Within HISS, an O vacancy with added F near the interface of orthorhombic Hf0.5Zr0.5O2(100) on amorphous SiO2 (in o-Hf0.5Zr0.5O2, 0.3 Å away from interface 1) (remark: one site in one model; shallow levels aren't counted) is found to have a stable charge across the gap of orthorhombic Hf0.5Zr0.5O2 of 1 e.